Calculated properties

According to r²SCAN, B diffusing interstitially in Ti2N (dititanium nitride) [P4_2/mnm, #136] (at the highest saddle for diffusion along [001], B next to 4 Ti and 4 N) has an energy ħω of the lower of the two B modes transverse to the diffusion path (frozen lattice) of 88 meV and a vibrational quantum of B for the higher of two modes orthogonal to the reaction coordinate (rigid host) of 88 meV.